Computed values

formula & symmetry & system & method & remark & result \\
\hline
BeCd$_2$Zn$_5$Se$_8$ & R3m & - & PBEsol & - & formation energy -0.62 eV/atom \\
Rb4Sr4AsPBi2 & I4mm & - & HSEsol & - & mean electron effective mass 0.20 m_e \\
GaAlN$_2$ & Cm & +1.5% uniaxial strain along [100] & PBEsol & without LO-TO splitting & highest zone-center phonon frequency 694 cm-1 \\
RbKNaBi & F-43m & - & PBEsol & - & lowest optical phonon at the zone centre (negative if imaginary) 56.05 cm⁻¹ \\